Q: What does PET-OMAD-S (machine-learned potential) give for In4AlP5 (Cm)?
A: The lowest zone-center optical phonon frequency (negative if imaginary) is 60.52 cm^-1.